| Compound | Theory | Remark | Upper limit of log10 k∞ (k∞ in s⁻¹) at 200 °C | Upper limit of log10 k∞ (k∞ in s⁻¹) at 300 °C | Upper limit of log10 k∞ (k∞ in s⁻¹) at 400 °C |
|---|---|---|---|---|---|
| gas-phase reaction La(OEt)3 → La(OEt)2 + OEt | a collision-limit estimate on ωB97M-V//PBE0-D3(BJ) | not checked against measurements | -30.8 | -22.1 | -16.0 |
| gas-phase reaction AlH2I → AlHI + H | a collision-limit estimate on PBE0-D3(BJ) | not checked against measurements | -18.8 | -12.6 | -8.2 |
| gas-phase reaction ScCl2(OSiMe3) → ScCl2 + OSiMe3 | a collision-limit estimate on r2SCAN-D4//PBE0-D3(BJ) | not checked against measurements | -41.4 | -30.8 | -23.4 |
| gas-phase reaction Zr(NCO)4 → Zr(NCO)3 + NCO | a collision-limit estimate on r2SCAN-D4//PBE0-D3(BJ) | not checked against measurements | -34.7 | -25.3 | -18.6 |
| gas-phase reaction Co(CO)2(NO)(OH2) → Co(CO)(NO)(OH2) + CO | a collision-limit estimate on ωB97M-V//PBE0-D3(BJ) | not checked against measurements; the functionals disagree widely; spin-contaminated | 7.3 | 9.2 | 10.5 |
| gas-phase reaction Mg(OAc)2 → Mg(OAc) + OAc | a collision-limit estimate on ωB97M(2)//PBE0-D3(BJ) | not checked against measurements | -37.9 | -27.7 | -20.5 |
| gas-phase reaction SeEtCl → SeCl + Et | a collision-limit estimate on ωB97M(2)//PBE0-D3(BJ) | not checked against measurements | -10.6 | -5.5 | -1.9 |
| the gas-phase reaction GaCl2(OSiH3) → GaCl2 + OSiH3 | a collision-limit estimate on ωB97M(2)//PBE0-D3(BJ) | not checked against measurements | -29.6 | -21.2 | -15.3 |
| the gas-phase reaction RhCp(CO)(PMe3) → RhCp(PMe3) + CO | a collision-limit estimate on r2SCAN-D4//PBE0-D3(BJ) | not checked against measurements; a ground state's spin is unsure | -11.6 | -6.3 | -2.6 |
| the gas-phase reaction WCl2(OiPr)4 → WCl2(OiPr)3 + OiPr | a collision-limit estimate on ωB97M-V//PBE0-D3(BJ) | not checked against measurements | -13.3 | -7.3 | -3.2 |
| gas-phase reaction TaO(NMe2)3 → TaO(NMe2)2 + NMe2 | a collision-limit estimate on ωB97M(2)//PBE0-D3(BJ) | not checked against measurements | -22.7 | -15.2 | -10.0 |
| gas-phase reaction B(NMe2) → B + NMe2 | a collision-limit estimate on r2SCAN-D4//PBE0-D3(BJ) | not checked against measurements | -36.0 | -26.7 | -20.2 |
| gas-phase reaction YCl2(OtBu) → YCl2 + OtBu | a collision-limit estimate on PBE0-D3(BJ) | not checked against measurements | -34.8 | -25.4 | -18.9 |
| gas-phase reaction GaH2(SMe) → GaH2 + SMe | a collision-limit estimate on ωB97M(2)//PBE0-D3(BJ) | not checked against measurements | -20.8 | -14.1 | -9.4 |
| gas-phase reaction RhCp(C2H4)(CO) → RhCp(C2H4) + CO | a collision-limit estimate on CCSD(T)//PBE0-D3(BJ) | not checked against measurements | -4.7 | -0.7 | 2.0 |
| the gas-phase reaction GeH2F2 → GeH2F + F | a collision-limit estimate on ωB97M-V//PBE0-D3(BJ) | not checked against measurements | -41.4 | -31.1 | -23.9 |